Simulation summary

r2SCAN+rVV10 gives a C atom (in C7H11NZr; bonded to 3 H and N; one of 2 alike) of the adsorbed product of the step O-H* + O-Zr(C5H5)(NMe2)2* → (O)2Zr(C5H5)(NMe2)* + HNMe2 (earlier: ZrCp(NMe2)3 binds at O-H and loses NMe2 as HNMe2) on amorphous SiO2 with a surface OH density of 4.1 nm⁻² (adsorbed at a surface density of 0.69 × 10¹⁴ per cm²) (remark: one small patch, and a learned potential made the glass; the surface is metastable, as it has a lower form; the product may have lower forms) a shortest C–H bond length of 1.09 Å, a maximum C–H bond length of 1.10 Å, a d(C–N) of 1.46 Å and a height above the topmost non-hydrogen atom of the adsorbate-free surface of 2.2 Å. r2SCAN+rVV10 predicts that a C atom (bonded to 3 H and C; one of 3 alike) of intact adsorbed GaEt3 on bare (0001)-oriented ruthenium surface (adsorbed at a surface density of 0.99 × 10¹⁴ per cm²) (remark: at best metastable, as a reacted form is lower) has a shortest C–H bond length of 1.09 Å, a maximum C–H bond length of 1.10 Å, a carbon–carbon bond length of 1.53 Å and a height above the topmost non-hydrogen atom of the adsorbate-free surface of 3.3 Å.